formula, symmetry, case, theory, remark, result, experiment
Ge3Si, P-4m2, -, GGA-PBEsol, -, "calculated direct gap E_g,dir 0.436 eV", -
C3N4Ti7, R3m, -, GGA-PBEsol, -, electronic DOS in a window of about ±0.4 eV centered on the Fermi energy 0.313 states/eV per atom, -
(101) CuO surface, P42/mmc, 15.1 Å slab, rSCAN, -, electronic DOS in a window of about ±0.2 eV centered on the Fermi energy 0.566 states/eV per atom, -
GaS, R-3m, "two-dimensional crystal, number of layers: 1", DFT-LDA, -, IP 6.34 eV, GaS (P63/mmc): ionisation energy 6.5 eV
Ge, -, -, GGA-PBEsol, -, electronic DOS in a window of about ±0.4 eV centered on the Fermi energy 0.041 states/eV per atom; Hill-averaged shear modulus G_H 47.67 GPa; modulus of elasticity (Hill average) 115.7 GPa; elastic tensor component C11 114.2 GPa; elastic tensor component C12 43.71 GPa; elastic tensor component C44 58.35 GPa, "shear modulus 54.5 GPa (isotropic aggregate from single-crystal elastic data), Young's modulus 141 GPa (single crystal), C11 128.9 GPa (cubic, single crystal), C12 48 GPa (cubic, single crystal, 298 K), C44 67 GPa (diamond, single crystal)"
Rh, Fm-3m, "Cd substituting for Rh, 1 in 27", GGA-PBEsol, -, electronic DOS in a window of about ±0.4 eV centered on the Fermi energy 1.418 states/eV per atom, -
O3Y2, Pbcn, -, MACE-MPA-0 (machine-learned potential), -, Hill-averaged shear modulus G_H 62.81 GPa; modulus of elasticity (Hill average) 164.3 GPa, "O3Y2 (Ia-3): Young's modulus 170 GPa (ceramic); O3Y2 (cubic, Ia-3): shear modulus 65.5 GPa (polycrystal, 298 K, resonance)"
F2HLi, R-3m, "S-on-F substitution, 1 out of 16", GGA-PBE, doubtful, largest on-site spin moment 0.157 μB, -